Calculated properties

Within HSE06, a Si dangling bond (backed by two O and one Si) with P in place of the Si near the interface of SiO2 on Si(001) (model 2) (0.9 Å into the amorphous SiO2 from interface 1) (remark: one site in one model; the defect moves or rebonds away from this site; not checked against measurements) is found to have a passivation reaction energy (negative if exothermic) exchanging atoms with black P and Si (Fermi level at mid-gap of Si) of 1.93 eV.